- MoW₃Se₆S₂ (P3m1, #156): r2SCAN+rVV10 rms displacement along one axis at 298 K (W) 0.064 Å, rms displacement along one axis at 298 K (Mo) 0.065 Å, rms displacement along one axis at 298 K (Se) 0.072 Å, rms displacement along one axis at 298 K (S) 0.073 Å
- HfMoP (P-62m): DFT-r2SCAN formation energy -1.03 eV/atom